Computed values

(11-20)-oriented Sn$_{2}$GeSeTe$_{2}$ surface (P3m1), 8.7 Å film by HSEsol -> CBM depth below vacuum 4.04 eV
(100)-oriented LaSiGeTaO$_{8}$ surface (I-4m2), 6.9 Å film by HSE06@PBE -> CBM depth below vacuum 3.42 eV
hexagonal diamond Sn (P63/mmc), (10-10) surface, 11.9 Å film, hydrogen-capped by PBE+D3 -> CBM depth below vacuum 4.16 eV
(0001)-oriented A-type lanthana surface, 6.0 Å film by GGA-PBEsol -> CBM depth below vacuum 1.70 eV; vs expt.: La2O3 (P-3m1): electron affinity = 1.9 eV